Computed values

formula  space group  functional  reflectance (450 nm) [%]  reflectance (550 nm) [%]  reflectance (633 nm) [%]  reflectance (650 nm) [%]
Nb12Ga3Ge  Pmmm  r2SCAN  53  58  59  58